## near-interface H interstitial in HfSiO4/Si(001), 0.2 Å into a-HfSiO4 from interface 2, where HfSiO4 meets the lower (001) face of Si, +1 charge: 1 O neighbour(s), -1 charge: 1 Si neighbour(s)
hybrid DFT (HSE06) results
remark: one site in one model; its depth differs with its charge; this method missed its lab check
thermodynamic charge-state transition energy (+1/0) from the top of the silicon valence band: 0.65 eV
(+1/0) charge transition level below the CBM of Si: 0.47 eV
(+1/0) charge transition level above the a-HfSiO4 VBM: 3.99 eV
trap level (+1/0) below E_C of a-HfSiO4: 1.91 eV

## Au on Si's site near the interface of Si4O5N2 on Si(001), 3.4 Å into the Si from interface 1
HISS results
remark: one site in one model; one charge is only metastable
thermodynamic charge-state transition energy (-1/-2) from the top of the silicon valence band: 1.47 eV

## interstitial O near the interface of SiO2 on Si(001), 0.4 Å into the Si from interface 1, bonded to 2 Si at charge +2, bonded to 2 Si at charge -2
DFT (r2SCAN) results
remark: one site in one model; one charge is only metastable; includes a wider rearrangement of the stack; the defect moves or rebonds away from this site; its depth differs with its charge; the same calculation in HSE06 missed its lab check
thermodynamic charge-state transition energy (+2/+1) from the top of the silicon valence band: -0.33 eV
thermodynamic charge-state transition energy (+2/0) from the top of the silicon valence band: -1.51 eV
thermodynamic charge-state transition energy (+1/0) from the top of the silicon valence band: -2.70 eV